Computed values

Calculations on interstitial Rh (Rhᵢ) in wurtzite gallium nitride (charge +2, spin 1/2, about Cs symmetry, nucleus: Ga with 4 N at 1.94 Å, 4.19 Å from the atom with the most spin) with r2SCAN on HSE06 geometries (remark: the isotropic part lacks core polarization; in a test radical the isotropic part was over 25% off the all-electron value) yield an isotropic hyperfine parameter a(⁶⁹Ga) of 182 MHz and an anisotropic part (A∥ − a_iso)/2 of the ⁶⁹Ga hyperfine interaction of 13.6 MHz. Calculations on a La monovacancy (V_La) in rhombohedral perovskite lanthanum aluminate (spin magnetic moments of 3 and 2 μB in charge states 0 and -1, respectively) with HSE06 (remark: the spin is unsure; such energies were too low in their lab check) yield a photon energy of vertical emission on electron capture at charge 0, if radiative of 3.74 eV and a Franck-Condon photoionization energy for hole release from charge 0 of 1.72 eV. Calculations on the prereactive complex in the gas-phase abstraction reaction of SnCl₂ with GeH₃ forming SnCl and GeH₃Cl (2S+1 = 2) with PBE0-D3(BJ)//ωB97X-D3(BJ) (remark: not checked against measurements) yield a 298 K enthalpy referenced to the isolated reactants of -85.2 kJ mol⁻¹. Calculations on an O atom (bonded to 3 In and 1 Ga; 3.48 Å from the defect) at interstitial H (charge -1; as a hydroxyl; nearest metals In at 2.5 Å, In at 2.5 Å, In at 2.6 Å, In at 2.8 Å and Ga at 3.0 Å) in amorphous In-Ga oxide (In:Ga = 1:1) with r²SCAN (remark: not checked against measurements; a learned potential made the glass; metals trap two of the electrons, and in HSE06 such forms are almost never as stable as charge +1; includes a lasting rearrangement of the glass; without the cell's charged background, about 0.2 eV higher per unit of positive charge; with the core hole its sign may differ) yield an initial-state O 1s binding energy relative to the average for oxygen in the defect-free film of -0.02 eV and an initial-state contribution to the O 1s binding energy shift, referenced to the same atom with no defect present of 0.10 eV. With r²SCAN, we obtain for Co on an interstitial site at the Shockley partial with a 90° angle between Burgers vector and dislocation line in germanium (Fd3̄m) (Burgers vector 1/6⟨112⟩, line along ⟨110⟩, glide plane (111), core structure: glide set, with the double-period reconstruction, one defect per 16.1 Å of line) a Co nearest-neighbour distance at the dislocation core (q = -1) of 2.25 Å, a Löwdin atomic charge of Co at the dislocation core (defect charge state -1) of 0.71 e, a Hirshfeld moment on the Co atom at the dislocation core (q = -1) of 1.70 μB, a distance r from the core center, most stable site, charge state -1 of 4.2 Å and a Voronoi excess volume, before segregation, of its most favourable core site at charge -1 of 2.2 %. Calculations on Hf segregant at the Ti-terminated Ru(0001)/TiN(111) coincidence interface (one solute atom per 1.01 nm², with TiN strained 0.3% and 0.3% to fit a 16:13 surface-cell match at 13.9° rotation) with RPBE (remark: not checked against measurements; an idealized interface, with no sites tried inside the TiN) yield a ΔE_seg for the most stable segregation site, bulk Ru substitutional reference (negative = attractive) of -0.27 eV. With transition-state theory on r2SCAN+rVV10, we obtain for a single Ti adatom on Nb(100) (remark: this method missed its lab check on barriers; the program warned about an electronic state; functionals disagree on its spin) a jump rate per path along the easiest diffusion direction at 25 °C of 4700 s⁻¹, a jump rate per path along the easiest diffusion direction at 100 °C of 300000 s⁻¹, a jump rate per path along the easiest diffusion direction at 250 °C of 3.5e+07 s⁻¹ and a jump rate per path along the easiest diffusion direction at 400 °C of 4.8e+08 s⁻¹. With r2SCAN + one-dimensional multiphonon theory with HSE06 coupling, we obtain for a Si-on-C antisite neighboring interstitial H (Si_C–Hᵢ) in 4H-silicon carbide (C k-site, spin moment 0 μB at q = +1, 1 μB at q = 0, not the ground-state structure at q = 0 but a metastable one) (remark: one charge is never the lowest (negative U); other routes probably dominate; such values missed their lab check badly, and real capture can be far faster) a direct multiphonon-emission cross section for valence-band hole capture at 300 K, q = 0 of 6.6e-18 cm².